gas-phase dissociative electron attachment e⁻ + Pd(OH)(hfac) → Pd(OH)⁻ + hfac, hfac: hexafluoroacetylacetonato / PBE0-D3(BJ)//ωB97X-D3(BJ) (remark: not checked against measurements) / 0 K thermochemical limit for the reaction: 1.78 eV
(110) facet of CuI, reaction Cu* + I* + CH4(g) → Cu vacancy + Cu(CH3)(g) + HI(g) at a top Cu atom (originally bonded to 3 I), surface area of 1.52 nm² per cell / r2SCAN+rVV10 (remark: this method missed its lab check on which materials etch; includes a rearrangement of the surface; the vacancy's form may be peculiar to r2SCAN+rVV10) / overall reaction energy per removed atom: 5.57 eV
(110) surface of germanium with every outermost atom terminated by a single hydrogen atom, etch step (*Ge)(*GeH)GeI2 + HI(g) → (*Ge)GeI3 + *GeH2 (HI breaking the Ge-Ge chain bond; once the site has reacted with 1 HI), simulation cell of 1.36 nm² / r2SCAN+rVV10 (remark: other bonds change too) / ZPE correction to ΔE_rxn (product relative to separated reactants): 0.06 eV
α-quartz O2Si (P3_221), Na-Ge pair (Na(i)–Ge(Si)), net spin moment: 1 μB for charge 0, 0 μB for charge -1, metastable defect configuration for charge -1 / HISS (remark: one charge is never the lowest (negative U); such values missed their lab check) / structural relaxation energy of the q = 0 state from the atomic positions of the q = -1 state: 1.98 eV / SHR in charge state 0, from the geometry of charge state -1: 45 / effective phonon frequency ħΩ for charge state 0 in the 0/-1 configuration coordinate diagram: 39 meV / structural relaxation energy of the q = -1 state from the atomic positions of the q = 0 state: 1.98 eV / SHR in charge state -1, from the geometry of charge state 0: 51 / effective phonon frequency ħΩ for charge state -1 in the 0/-1 configuration coordinate diagram: 34 meV
amorphous indium gallium zinc oxide with an atomic ratio of In:Ga:Zn = 3:1:1, Ga atom (bonded to 4 O; 3.85 Å from the defect) at an O vacancy with one H 2.2 Å away (charge -1; as H on metal; the missing O was bonded to 4 In; the metals nearest to the vacant site are In at 1.8 Å, In at 2.0 Å, In at 2.4 Å, In at 2.6 Å and In at 3.7 Å) / HSE06 on r2SCAN geometries (remark: such values missed their lab check; a learned potential made the glass; it may ionize in a larger cell; metals trap two of the electrons, and in HSE06 such forms are almost never as stable as charge +1) / ⁷¹Ga NMR quadrupolar coupling parameter C_Q: 23.7 MHz
adsorbed CH3C(CH2)N on the Al/Cu-terminated (001) facet of the η2 phase of CuAl (lattice parameters a > c > b) / rev-vdW-DF2 / net atoms-in-molecules (AIM) charge of the adsorbate: -1.61 e / Δφ on adsorption at 1.23 nm² per adsorbate: -0.22 eV / largest harmonic frequency of the adsorbed species: 3037 cm-1
decomposition of surface-bound CH3CH2OH to surface-bound CH3CHOH and H on Rh(111) with 3.0 coadsorbed PF3 per nm², in-plane cell area 1.01 nm² / RPBE//rev-vdW-DF2 (remark: not checked against measurements) / ΔE of reaction with adsorbates at infinite separation: 0.06 eV
amorphous gallium zinc oxide (Ga:Zn = 2:1 in atomic ratio) with interstitial hydrogen, average over samples / HSE06 + transition-state theory with r2SCAN prefactors (remark: a learned potential made the glass; the activation energy is too high, to judge by measurements) / common logarithm of the defect's effective diffusion coefficient in cm² s⁻¹, 100 °C, EF = EC, trapping at charge -1 included: -18.6